First-principles data

GaPt₂Ca₂ (C2/c, no. 15), neutral Va_Ca center, Ca-rich; LDA; defect formation energy 3.01 eV
AuMn₂Ti₃ (P4/mmm, no. 123); r²SCAN; volume 15.4 Å³/atom